DFT results

* orthorhombic perovskite bismuth indate in Pna2$_{1}$: r²SCAN+rVV10 calculated band gap 3.42 eV
* TiBrI2 in Amm2, Hf substituting for Ti, 1 in 8: HSE06+D3(BJ) (remark: doubtful) calculated max. energy gap near E$_{F}$ 1.049 eV
* NbRu2Fe in P4/mmm: DFT (PBEsol) total magnetic moment per atom 1.03 Bohr magnetons per atom
* Sc3Ir2CoSn3 in P-62m: r²SCAN+rVV10 electronic density of states near the Fermi level (within about 0.4 eV) 0.391 states/eV per atom, spin polarisation of the electronic states near the Fermi level -12.80 %, maximum local spin moment 0.841 μB